| Crystal | Space group | System | Method | Result |
|---|---|---|---|---|
| PTe2Ti2 | R-3m | 2D sheet, 1L | r2SCAN+rVV10 | average DOS within approximately ±0.2 eV of the Fermi level 0.397 states/eV per atom |
| F6GaTi | R-3 | substitutional tin on the titanium site, 1 out of 4 | r2SCAN+rVV10 | average DOS within approximately ±0.4 eV of the Fermi level 0.136 states/eV per atom; spin polarization ratio near the Fermi energy 99.92 %; total magnetic moment per cell 2 μB; highest spin moment of any atom 0.528 μB |